First-principles data

According to r2SCAN+rVV10, the etch step (*O)2SiF2 + H2(g) → (*O)SiHF2 + *OH (H2 breaking the Si-O back bond; once the site has reacted with 1 HF) on hydroxylated (101) face of α-cristobalite (SiO2) bearing 4.9 Q³ silanols per nm² (periodic slab with a lateral area of 1.63 nm²) has an E_HOMO − E_vac of the slab before reaction of -8.20 eV, a vacuum-aligned LUMO level of the starting slab of -1.59 eV and an outward dipole moment of the cell at the TS relative to the unreacted surface of -0.25 e Å. According to r2SCAN+rVV10, the etch step (*N)2SiF2 + FNO(g) → (*N)SiF3 + *N(NO) (FNO breaking the Si-N back bond; once the site has reacted with 1 HF) on amorphous Si3N4 surface with 4.3 F/nm² and 4.3 NH/nm² (central Si with r(Si–F) = 1.58, 1.58 Å and r(Si–N) = 1.72, 1.74 Å before reaction, scissile bond 1.72 Å, A_cell = 1.16 nm²) (remark: one patch of a glass that a learned potential made; one site of one small amorphous model; the surface is metastable, as it has a lower form) has an E_HOMO − E_vac of the slab before reaction of -6.28 eV and a vacuum-aligned LUMO level of the starting slab of -2.10 eV. At the r2SCAN+rVV10 level, the etch step (*Si)3Si• + SF4(g) → (*Si)3SiF + SF3(g) (the dangling bond taking F from SF4) on hydrogen-terminated silicon (111) with one Si-H bond per top-layer atom (periodic slab with a lateral area of 1.15 nm²) (remark: a structure isn't fully relaxed; its k-points omit Γ, so the gap may be too wide) shows an E_HOMO of the reacted slab (E_vac = 0, any gas product removed) of -5.25 eV and a lowest unoccupied energy level of the slab relative to vacuum after the reaction step and removal of any gaseous product of -3.83 eV. At the HSE06//r2SCAN+rVV10 level, hydroxylated monoclinic HfO2 (-111) slab, 2.3 terminal OH and 2.3 bridging OH per nm², 3.1 OH per nm² replaced by Cl (lateral cell area of 1.31 nm²) shows a valence band maximum of the slab relative to vacuum of -7.83 eV and an E_LUMO − E_vac of the slab of -2.30 eV. According to r2SCAN+rVV10, the etch step (*Ge)3GeCl + NH3(g) → (*Ge)3Ge(NH2) + HCl(g) (NH3 replacing Cl) on Ge(111), with one Cl on each top Ge atom (1.25 nm² cell) (remark: its k-points omit Γ, so the gap may be too wide) has an E_HOMO − E_vac of the slab before reaction of -6.27 eV and a vacuum-aligned LUMO level of the starting slab of -4.91 eV. According to HSE06//r2SCAN+rVV10, Si0.5Ge0.5(100)-(2×1) with one H per dimer atom, at an adsorbed HCl amount of 1.6 nm⁻² (lateral cell area of 1.23 nm²) (remark: a rebuilt layer, which a real surface needn't reach; one random arrangement of the alloy; r2SCAN+rVV10 missed its lab check on level shifts) has a valence band maximum of the slab relative to vacuum of -5.63 eV and an E_LUMO − E_vac of the slab of -3.75 eV.